Calculated properties

amorphous InGaZnO4 with a low mass density of 5.53 g cm⁻³, O atom (bonded to 2 In and 2 Zn at 2.02 to 2.19 Å), pristine structure from quench run 7 by r2SCAN (remark: such values missed their lab check; a learned potential made the glass) -> quadrupole coupling C_Q of ¹⁷O 1.45 MHz, field-gradient asymmetry η 0.32
gallium zinc oxide (amorphous, 1 Ga per 5 Zn), O atom (bonded to 2 Ga and 1 Zn; 3.55 Å from the defect) at an O vacancy (charge +2; the missing O was bonded to 1 Ga and 2 Zn; nearest metals Zn at 2.3 Å, Zn at 2.6 Å, Zn at 2.7 Å, Zn at 2.7 Å and Ga at 3.1 Å) by LAK on r2SCAN geometries (remark: such values missed their lab check; a learned potential made the glass; includes a lasting rearrangement of the glass) -> quadrupole coupling C_Q of ¹⁷O 4.89 MHz
amorphous multicomponent oxide with In, Ga and Zn cations in a mole ratio of 2:1:1, O atom (bonded to 3 In and 1 Ga; 3.79 Å from the defect) at an O vacancy holding two H (charge +2; as one H on metal and a hydroxyl; the missing O was bonded to 3 In and 1 Zn; nearest metals Zn at 1.8 Å, In at 2.1 Å, In at 2.4 Å, In at 2.4 Å and Ga at 3.8 Å) by HSE06 on r2SCAN geometries (remark: such values missed their lab check; a learned potential made the glass; the sign means little, as η is near 1) -> quadrupole coupling C_Q of ¹⁷O 1.43 MHz
amorphous multicomponent oxide with In, Ga and Zn cations in a mole ratio of 3:1:2, O atom (bonded to 2 In and 1 Ga; 3.49 Å from the defect) at interstitial H (charge -1; as H on metal; nearest metals Ga at 1.7 Å, In at 1.9 Å, Zn at 2.2 Å, Ga at 3.0 Å and In at 3.4 Å) by HSE06 on r2SCAN geometries (remark: such values missed their lab check; a learned potential made the glass; the structure isn't a minimum in HSE06; usually not the lowest form at this charge) -> quadrupole coupling C_Q of ¹⁷O 5.09 MHz
amorphous multicomponent oxide with In, Ga and Zn cations in a mole ratio of 3:1:1, O atom (bonded to 2 In and 1 Ga; to 2 In, 1 Ga and 1 Zn without the defect; 2.94 Å from the defect) at an O vacancy holding one H (charge +1; as H on metal; the missing O was bonded to 3 In; nearest metals In at 2.0 Å, In at 2.1 Å, In at 2.2 Å, In at 3.2 Å and Ga at 3.6 Å) by LAK on r2SCAN geometries (remark: such values missed their lab check; a learned potential made the glass) -> quadrupole coupling C_Q of ¹⁷O 3.41 MHz
amorphous Ga2O3 (a-Ga2O3), O atom (bonded to 3 Ga; 2.61 Å from the defect) at an O vacancy holding two H (charge +2; as one H on metal and a hydroxyl; the missing O was bonded to 3 Ga; nearest metals Ga at 1.8 Å, Ga at 1.8 Å, Ga at 2.6 Å, Ga at 3.1 Å and Ga at 3.5 Å) by HSE06 on r2SCAN geometries (remark: such values missed their lab check; a learned potential made the glass) -> quadrupole coupling C_Q of ¹⁷O 6.83 MHz
amorphous In-Ga-Zn oxide (In:Ga:Zn = 1:4:1), O atom (bonded to 1 In and 2 Ga; 3.84 Å from the defect) at an O vacancy holding one H (charge +1; as H on metal; the missing O was bonded to 3 Ga; nearest metals Ga at 1.8 Å, Ga at 2.0 Å, Ga at 2.1 Å, Ga at 2.8 Å and Ga at 3.4 Å) by LAK on r2SCAN geometries (remark: such values missed their lab check; a learned potential made the glass) -> quadrupole coupling C_Q of ¹⁷O 3.77 MHz
amorphous multicomponent oxide with In, Ga and Zn cations in a mole ratio of 10:1:1, O atom (bonded to 4 In; 2.84 Å from the defect) at an O vacancy holding one H (charge -1; as H on metal; the missing O was bonded to 4 In; nearest metals In at 1.7 Å, In at 1.9 Å, In at 2.2 Å, In at 3.1 Å and In at 3.7 Å) by r2SCAN (remark: such values missed their lab check; a learned potential made the glass; it may ionize in a larger cell; metals trap two of the electrons, and in HSE06 such forms are almost never as stable as charge +1) -> quadrupole coupling C_Q of ¹⁷O -1.37 MHz, field-gradient asymmetry η 0.41
indium gallium oxide (amorphous, 1 In per 2 Ga), O atom (bonded to 1 In and 2 Ga at 1.83 to 2.11 Å), pristine structure from quench run 1 by r2SCAN with semicore states (remark: such values missed their lab check; a learned potential made the glass) -> quadrupole coupling C_Q of ¹⁷O 4.85 MHz
amorphous multicomponent oxide with In, Ga and Zn cations in a mole ratio of 1:2:1, O atom (bonded to 2 In and 1 Ga at 1.83 to 2.20 Å), pristine structure from quench run 3 by r2SCAN (remark: such values missed their lab check; a learned potential made the glass) -> quadrupole coupling C_Q of ¹⁷O 4.24 MHz, field-gradient asymmetry η 0.62
amorphous multicomponent oxide with In, Ga and Zn cations in a mole ratio of 4:2:3, O atom (bonded to 2 In, 1 Ga and 1 Zn; 2.86 Å from the defect) at an O vacancy holding two H (charge +2; as one H on metal and a hydroxyl; the missing O was bonded to 1 In, 1 Ga and 2 Zn; nearest metals Ga at 1.8 Å, Zn at 2.1 Å, In at 2.5 Å, Zn at 2.9 Å and Zn at 3.5 Å) by LAK on r2SCAN geometries (remark: such values missed their lab check; a learned potential made the glass; the sign means little, as η is near 1) -> quadrupole coupling C_Q of ¹⁷O 2.80 MHz
amorphous multicomponent oxide with In, Ga and Zn cations in a mole ratio of 1:1:4, O atom (bonded to 4 Zn; 3.59 Å from the defect) at an O vacancy holding one H (charge -1; as H on metal; the missing O was bonded to 2 Ga and 1 Zn; nearest metals Ga at 1.8 Å, Zn at 1.9 Å, Ga at 2.7 Å, Ga at 3.1 Å and Ga at 3.4 Å) by HSE06 on r2SCAN geometries (remark: such values missed their lab check; a learned potential made the glass; it may ionize in a larger cell; metals trap two of the electrons, and in HSE06 such forms are almost never as stable as charge +1; the sign means little, as η is near 1) -> quadrupole coupling C_Q of ¹⁷O 2.62 MHz
indium zinc oxide (amorphous, 1 In per 3 Zn), O atom (bonded to 1 In and 3 Zn; 3.56 Å from the defect) at interstitial H (charge +1; as a hydroxyl; nearest metals Zn at 2.3 Å, Zn at 2.4 Å, Zn at 2.4 Å, Zn at 2.6 Å and Zn at 2.6 Å) by LAK on r2SCAN geometries (remark: such values missed their lab check; a learned potential made the glass) -> quadrupole coupling C_Q of ¹⁷O -2.14 MHz
amorphous In-Ga oxide (In:Ga = 1:1), O atom (bonded to 2 In and 1 Ga at 1.80 to 2.19 Å), defect-free, quenched sample 3 by HSE06 on r2SCAN geometries (remark: such values missed their lab check; a learned potential made the glass) -> quadrupole coupling C_Q of ¹⁷O 5.33 MHz
amorphous In2O3, O atom (bonded to 4 In at 2.11 to 2.21 Å) (the lower in coupling of 2 such), defect-free, quenched sample 2 by HSE06 on r2SCAN geometries (remark: such values missed their lab check; a learned potential made the glass; the sign means little, as η is near 1) -> quadrupole coupling C_Q of ¹⁷O 1.32 MHz
amorphous In-Zn oxide (In:Zn = 2:1), O atom (bonded to 3 In and 1 Zn; 3.32 Å from the defect) at interstitial H (charge -1; as a hydroxyl; nearest metals Zn at 2.5 Å, Zn at 2.6 Å, In at 2.6 Å, In at 2.6 Å and In at 2.8 Å) by LAK on r2SCAN geometries (remark: such values missed their lab check; a learned potential made the glass; it may ionize in a larger cell; metals trap two of the electrons, and in HSE06 such forms are almost never as stable as charge +1; includes a lasting rearrangement of the glass) -> quadrupole coupling C_Q of ¹⁷O 1.70 MHz
amorphous multicomponent oxide with In, Ga and Zn cations in a mole ratio of 1:3:6, O atom (bonded to 4 Zn; 3.16 Å from the defect) at an O vacancy (charge 0; the missing O was bonded to 1 Ga and 3 Zn; nearest metals Ga at 1.6 Å, Zn at 1.6 Å, Zn at 1.9 Å, Zn at 2.5 Å and Zn at 3.3 Å) by HSE06 on r2SCAN geometries (remark: such values missed their lab check; a learned potential made the glass) -> quadrupole coupling C_Q of ¹⁷O 2.26 MHz
gallium zinc oxide (amorphous, 1 Ga per 1 Zn), O atom (bonded to 1 Ga and 2 Zn at 1.83 to 1.93 Å), pristine structure from quench run 2 by r2SCAN (remark: such values missed their lab check; a learned potential made the glass) -> quadrupole coupling C_Q of ¹⁷O 5.02 MHz, field-gradient asymmetry η 0.56